{"compound": "NbO2(ClO2)", "space_group": "P21", "method": "r2SCAN+D4", "frequency of the lowest Γ-point optical mode [1/cm]": 56, "highest optical phonon frequency for q → 0 including the nonanalytic term [1/cm]": 935, "total bandwidth of hyperbolic dispersion [1/cm]": 671, "ω_min of the polar optical modes [1/cm]": 56}
{"compound": "sodium gold selenide NaAuSe", "space_group": "Cmcm", "method": "r2SCAN+rVV10", "frequency of the lowest Γ-point optical mode [1/cm]": 22, "highest optical phonon frequency for q → 0 including the nonanalytic term [1/cm]": 246}